First-principles data

Compound  Space group  Theory  Result
NiP4O12  P-1  r2SCAN+U  minimum P–O interatomic distance 1.48 Å; minimum Ni–O interatomic distance 1.87 Å
Y2GeSe4  Fd-3m  r2SCAN+rVV10  electron density-of-states effective mass 3.1 mₑ; Nc at room temperature 1.4e+20 cm⁻³; CB1–CB2 separation 0.00 eV; hole effective mass 0.53 mₑ; valence band DOS mass 4.2 mₑ; effective density of states for holes at room temperature 2.1e+20 cm⁻³
intermetallic W5RhIr6  Immm  r2SCAN  N(EF) 0.50 per eV per atom
LaPdP  P63/mmc  r2SCAN  λ at the reflectance dip 420 nm; reflectivity at the dip 37 %